Simulation summary

The point defect Ge_{C}^{0} in Si3CGe2 (space group Cm) (30-atom cell, from the pure elements) was studied in PET-OMAD-S (machine-learned potential), where its ΔEf equals -0.1 eV.

Within r²SCAN, the point defect O_{i}^{0} in WN (space group P6_3mc) (36-atom cell, N-rich) (remark: doubtful: it includes the strain energy of another functional's geometry) is found to have a ΔEf of -1.7 eV.

Within r²SCAN, the point defect In_{Y}^{0} in YIn2AlO6 (space group R3) (40-atom cell, from the pure elements) is found to have a ΔEf of 5.0 eV.

Within GGA-PBEsol, the point defect V_{Ti}^{0} in WTiC2 (space group P-6m2) (32-atom cell, from the pure elements) (remark: doubtful) is found to have a ΔEf of 5.4 eV.

Measurements on Ir (Fm-3m) find a vacancy formation energy of 1.97 eV. Within GFN1-xTB (tight binding), the point defect V_{Ir}^{0} in hcp Ir (space group P6_3/mmc) (36-atom cell, from the pure elements) is found to have a ΔEf of -0.3 eV.

The point defect V_{As}^{0} in KHgAs (space group P6_3/mmc) (24-atom cell, from the pure elements) was studied in r²SCAN, where its ΔEf equals 1.5 eV.

Within GGA-PBE, the point defect Zn_{i}^{0} in ZnGePAs (space group R3m) (28-atom cell, from the pure elements) is found to have a ΔEf of 0.7 eV.

The point defect V_{Nb}^{0} in NbTiS4 (space group P-6m2) (24-atom cell, from the pure elements) was studied in MACE-MPA-0 (machine-learned potential) (remark: doubtful: it includes the strain energy of another functional's geometry), where its ΔEf equals 5.6 eV.

Within PET-OMAD-S (machine-learned potential), the point defect V_{N}^{0} (next to 1 Hf and 5 Ti) in ordered Hf0.4Ti0.6N (space group I4/mmm) (50-atom cell, from the pure elements) is found to have a ΔEf of 2.8 eV.

Within PET-OMAD-S (machine-learned potential), the point defect Hf_{Ti}^{0} (next to 6 N) in Ti3HfCN3 (space group P4/mmm) (32-atom cell, from the pure elements) is found to have a ΔEf of -0.1 eV.

The point defect Ta_{W}^{0} in TaWSi4 (space group Cmmm) (36-atom cell, from the pure elements) was studied in GGA-PBE (remark: doubtful: it includes the strain energy of another functional's geometry), where its ΔEf equals -0.2 eV.

Within GGA-PBE, the point defect V_{Be}^{0} (site 3 of 10) in Be24HfMn (space group C2/m) (26-atom cell, from the pure elements) is found to have a ΔEf of 1.3 eV.

The point defect S_{Hf}^{0} (next to 6 Se) in ordered HfS0.5Se1.5 (space group P3m1) (24-atom cell, from the pure elements) was studied in PET-OMat-S (machine-learned potential) (remark: doubtful: it includes the strain energy of another functional's geometry), where its ΔEf equals 5.6 eV.

Within MACE-MPA-0 (machine-learned potential), the point defect V_{Al}^{0} (site 2 of 2) in Al2BAs3 (space group P3m1) (24-atom cell, from the pure elements) is found to have a ΔEf of 2.3 eV.

Within PET-OMat-S (machine-learned potential), the point defect He_{i}^{0} in TiNbAlC (space group P-6m2) (32-atom cell, from the pure elements) is found to have a ΔEf of 1.5 eV.

The point defect S_{Ni}^{0} in NiS (space group P-3m1) (36-atom cell, S-rich) was studied in PET-OMat-S (machine-learned potential), where its ΔEf equals 2.2 eV.